crystal  system  theory  remark  result
α-cristobalite SiO2(101) with a single-silanol density of 4.9 nm⁻²  band of the bend of OH bonded to Ge (one mode per cell) at the reacting site before the step Ge-O-H* + HfCl4 → Ge-O-HfCl3* + HCl (earlier: GeCl4 binds at O-H and loses Cl as HCl, then H2O replaces the grafted group's Cl with OH, releasing HCl (three times)), supercell cross-section 1.6 nm²  DFT-PBEsol  not checked against measurements; rough, from few k-points  infrared intensity (per cell, summed over both in-plane directions) 87 km/mol
H/Si(100)-(2×1) at 1 ML coverage (one H on each dimerized Si)  band of the Si-H stretch of SiH bonded to three Si (the 2nd highest in wavenumber of 3 such; 2 modes per cell) at the reacting site after the step Si-H* + Ir(acac)3 → Si-Ir(acac)2* + Hacac, supercell cross-section 1.2 nm²  DFT-PBEsol  not checked against measurements; the product may have lower forms  infrared intensity (per cell, field normal to the surface) 11 km/mol
(0001) surface of β-Si3N4 bearing 6.0 NH2 and 6.0 NH per square nanometer  band of the Si-C stretch of CH3 bonded to Si (mixed with the symmetric Si-N stretch of NH bonded to two Si; one mode per cell) at the reacting site after the step N-H* + SiMe3Cl → N-SiMe3* + HCl, supercell cross-section 1.5 nm²  r²SCAN+rVV10  not checked against measurements; the product may have lower forms; less sure, as it couples to atoms that were held  infrared intensity (per cell, field normal to the surface) 2.9 km/mol
a-InGaZnO4 (6.9 OH/nm²)  band of the Ga-O stretch of OH bonded to Ga (the higher in wavenumber of 2 such; one mode per cell) at the reacting site before the step O-H* + AlMe3 → O-AlMe2* + CH4, supercell cross-section 1.2 nm²  rev-vdW-DF2  not checked against measurements; one small patch, and a learned potential made the glass  infrared intensity (per cell, field normal to the surface) 14 km/mol